Simulation summary

YWN3(010) slab (space group Ama2), 21.7 Å thick; optPBE-vdW (remark: doubtful: it includes the strain energy of another functional's geometry); surface energy 1.2 J m-2